Simulation summary

Compound	Space group	Method	Remark	Calculated slope of the minimum direct gap vs. ln(V/V_0) [eV]	Bulk modulus under hydrostatic loading [GPa]
LiZrNiGa	F-43m	r2SCAN meta-GGA	-	-1.23	124
WMoTe4	Cmm2	r2SCAN+rVV10	-	-0.84	30.3
LaC6N9	Cmcm	r2SCAN meta-GGA	-	-0.68	20.8
M'-type DyTaO4	-	r2SCAN meta-GGA	4f levels left out	-1.61	160
SrInNbO5	C2/c	r2SCAN meta-GGA	-	-4.07	74.8
C15H14O3	Pc	r2SCAN+rVV10	-	1.76	13.0
Nb2TeO8	C2/m	r2SCAN meta-GGA	-	0.95	12.1
LiPdPaTe3	P21/m	r2SCAN+rVV10	-	2.39	28.8